DFT results

1. ordered Ga0.5In0.5Sb [#8]: PBEsol density of states N(E) averaged over approximately EF ± 0.4 eV 0.409 states/eV per atom
2. VTi2N3 [#139], vanadium-site cobalt (Co_V), substitution level 1/5: vdW-DF-C09 density of states N(E) averaged over approximately EF ± 0.4 eV 0.563 states/eV per atom
3. NiCoB [#46], cobalt-site manganese (Mn_Co), with 25% manganese: TPSS density of states N(E) averaged over approximately EF ± 0.4 eV 0.815 states/eV per atom, spin polarization around the Fermi energy -27.17 %, total spin magnetic moment of the cell 5.776 μ_B, maximum local spin moment 2.857 μ_B
4. Mg6SbP2As [C2/m]: SCAN density of states N(E) averaged over approximately EF ± 0.4 eV 0.075 states/eV per atom